First-principles data

crystal & space group & case & theory & result \\
\hline
Mn2Fe5Al & I4/mmm & - & PBEsol+SOC & average DOS within approximately ±0.2 eV of the Fermi level 1.250 states/eV per atom; max. atomic spin moment ms 2.401 Bohr magnetons; highest atom-resolved orbital moment mL in absolute value 0.050 Bohr magnetons \\
SrZnCl4 & I41/a & (001) surface, 7.1 Å film & DFT-PBEsol & surface formation energy 0.21 J/m^2 \\
CsRbPdSe2 & Imm2 & - & PET-OMat-S+D3(BJ) (machine-learned potential) & E_form -0.90 eV per atom \\
ScGaN2(010) surface & Cm & film thickness 6.7 Å & SG4 & ionization potential (IP) 4.14 eV \\